Calculated properties

monoclinic HfO2 (P21/c), C on O's site next to interstitial Cu, charge 0, spin 1/2, on the O site with 4 Hf at a mean 2.20 Å, about C1 symmetry, nucleus: O with 1 Cu at 1.98 Å and 3 Hf at 2.11 to 2.20 Å, 3.04 Å from the atom with the most spin / r2SCAN on HSE06 geometries / ¹⁷O CQ -1.92 MHz / site spin magnetisation (Voronoi-cell integration) 0.018 electrons
alpha-Al2O3, osmium incorporated on the aluminum sublattice, charge -2, spin 1/2, about C1 symmetry, nucleus: O with 3 Al at 1.75 to 1.86 Å and 1 Os at 2.28 Å, 2.28 Å from the atom with the most spin / r2SCAN on HSE06 geometries (remark: this charge is never the stable one) / ¹⁷O CQ 2.22 MHz / site spin magnetisation (Voronoi-cell integration) 0.093 electrons